First-principles data

| compound | symmetry | method | result |
|---|---|---|---|
| Ba$_2$PdZnAl$_6$ intermetallic | R$\bar{3}$m, No. 166 | r2SCAN | mean Bader basin volume (Ba) 29.3 Å³; mean Bader basin volume (Pd) 38.1 Å³; mean Bader basin volume (Zn) 25.4 Å³; mean Bader basin volume (Al) 18.8 Å³ |
| cesium vanadium chloride Cs$_3$VCl$_7$ | P4/mbm, No. 127 | r²SCAN+U+rVV10 | mean Bader basin volume (Cs) 37.9 Å³; mean Bader basin volume (V) 8.2 Å³; mean Bader basin volume (Cl) 31.7 Å³ |
| strontium platinum tin germanide SrPt$_2$SnGe | P4/nmm, No. 129 | r2SCAN | mean Bader basin volume (Sr) 18.1 Å³; mean Bader basin volume (Pt) 25.5 Å³; mean Bader basin volume (Sn) 20.9 Å³; mean Bader basin volume (Ge) 16.3 Å³ |
| lithium bismuth magnesium fluoride LiBiMgF$_6$ | P$\bar{3}$1c, No. 163 | r2SCAN | mean Bader basin volume (Li) 2.9 Å³; mean Bader basin volume (Bi) 17.3 Å³; mean Bader basin volume (Mg) 4.4 Å³; mean Bader basin volume (F) 14.8 Å³ |
| C$_{14}$H$_9$O$_{10}$S$_2$Yb | P$\bar{1}$, No. 2 | r²SCAN+rVV10 | mean Bader basin volume (Yb) 12.3 Å³; mean Bader basin volume (H) 4.6 Å³; mean Bader basin volume (C) 9.9 Å³; mean Bader basin volume (O) 17.0 Å³; mean Bader basin volume (S) 5.0 Å³ |
| CoPt$_9$Zn$_2$ intermetallic | P4/mmm, No. 123 | r2SCAN | mean Bader basin volume (Co) 9.7 Å³; mean Bader basin volume (Pt) 16.3 Å³; mean Bader basin volume (Zn) 9.7 Å³ |
| NaCuPuS3 | Cmcm | r2SCAN | mean Bader basin volume (Na) 10.2 Å³; mean Bader basin volume (Cu) 13.1 Å³; mean Bader basin volume (Pu) 18.5 Å³; mean Bader basin volume (S) 29.1 Å³ |
| barium indium hafnium oxide Ba$_3$InHf$_2$O$_9$ | P$\bar{3}$m1, No. 164 | r2SCAN | mean Bader basin volume (Ba) 22.6 Å³; mean Bader basin volume (In) 11.0 Å³; mean Bader basin volume (Hf) 9.7 Å³; mean Bader basin volume (O) 13.8 Å³ |
| cesium silver plutonium iodide Cs$_2$AgPuI$_6$ | C2/m, No. 12 | r²SCAN+U | mean Bader basin volume (Cs) 44.6 Å³; mean Bader basin volume (Ag) 20.9 Å³; mean Bader basin volume (Pu) 22.2 Å³; mean Bader basin volume (I) 52.9 Å³ |
| BaAgZn intermetallic | P$\bar{6}$m2, No. 187 | r2SCAN | mean Bader basin volume (Ba) 29.6 Å³; mean Bader basin volume (Ag) 31.3 Å³; mean Bader basin volume (Zn) 26.0 Å³ |
| rubidium uranium zirconium oxide Rb$_2$U$_3$ZrO$_{12}$ | R$\bar{3}$m, No. 166 | r2SCAN | mean Bader basin volume (Rb) 32.6 Å³; mean Bader basin volume (U) 14.3 Å³; mean Bader basin volume (Zr) 10.1 Å³; mean Bader basin volume (O) 17.5 Å³ |
| Sr$_3$CaRh intermetallic | Ima2, No. 46 | r2SCAN | mean Bader basin volume (Sr) 34.6 Å³; mean Bader basin volume (Ca) 37.2 Å³; mean Bader basin volume (Rh) 59.5 Å³ |